Calculated properties

| formula | system | theory | remark | result |
|---|---|---|---|---|
| bare Mo(110) | surface Mo atom (bonded to 10 Mo, and to 2 C of the adsorbate; level with the adsorbate-free surface's top heavy atom) beside intact adsorbed (2,4-dimethylpentadienyl)(ethylcyclopentadienyl)ruthenium, coverage 0.89 per nm² | r2SCAN on r2SCAN+rVV10 geometries | partly dissociated, with a bond stretched by over 18% | ground-state q_Bader(Mo) 0.31 e; final-state Bader charge of Mo, including the core-hole charge -0.17 e |
| (SH + H)/Ge(100)-(2×1) (one pair per dimer, all SH on one side of the row) | Mo atom (in ClMoO2; bonded to 2 O and Cl, and to S of the surface) of the adsorbed product of the step S-H* + MoO2Cl2 → S-MoO2Cl* + HCl, adsorbed at a surface density of 0.78 × 10¹⁴ per cm² | r2SCAN on r2SCAN+rVV10 geometries | the product may have lower forms | ground-state q_Bader(Mo) 2.28 e |
| fluorinated (-111) facet of m-HfO2 (θ_F = 18.3 nm⁻²) | Mo atom (bonded to 6 F) of intact adsorbed MoF6, adsorbed at a surface density of 0.76 × 10¹⁴ per cm² | r2SCAN on r2SCAN+rVV10 geometries | the surface is metastable, as it has a lower form; a bond of the surface opens | ground-state q_Bader(Mo) 3.21 e |
| Mo(110)-electrode/monoclinic HfO2(010)/Mo(110)-electrode structure | Mo atom (bonded to 1 H at 1.78 Å and 10 Mo at 2.69 to 3.15 Å; bonded to the added H; in the electrode's outer plane) at H on O's site (1.8 Å into the monoclinic HfO2(010) from the electrode's outer plane) in a stack | r²SCAN | one small model of the interface; atoms move off their sites | q_Bader(Mo) in the ground state 0.07 e |